With B3LYP-D4/C-PCM with 12 explicit outer waters, we obtain for the [TaOF3(OH)(H2O)]⁻ anion in water (oct., spin mult. 1) a mean bond length from Ta to F of 1.977 Å, a mean bond length from Ta to oxo of 1.783 Å, a mean bond length from Ta to hydroxide of 1.971 Å, a mean bond length from Ta to water of 2.338 Å, a number of hydrogen bonds donated to the outer waters of 3 and a number of hydrogen bonds accepted from the outer waters of 7.
With B3LYP-D4/C-PCM with 12 explicit outer waters, we obtain for [TaF2(OH)3(H2O)] dissolved in water (oct., spin mult. 1) a mean bond length from Ta to F of 1.964 Å, a mean bond length from Ta to hydroxide of 1.935 Å, a mean bond length from Ta to water of 2.192 Å, a number of hydrogen bonds donated to the outer waters of 5 and a number of hydrogen bonds accepted from the outer waters of 3.
With B3LYP-D4/C-PCM with 12 explicit outer waters, we obtain for [TaF4(OH)(H2O)] dissolved in water (oct., spin mult. 1) a mean bond length from Ta to F of 1.945 Å, a mean bond length from Ta to hydroxide of 1.846 Å, a mean bond length from Ta to water of 2.149 Å, a number of hydrogen bonds donated to the outer waters of 3 and a number of hydrogen bonds accepted from the outer waters of 3.